{"compound": "orthorhombic CsRbInBr5 (cesium rubidium indium bromide)", "space_group": "No. 47", "method": "PBEsol+D3(BJ)", "remark": "doubtful: the cell and its end members may not have kept one structure", "mixing energy relative to Cs2InBr5 and Rb2InBr5 in the P4/mmm structure [meV atom⁻¹]": 0.008}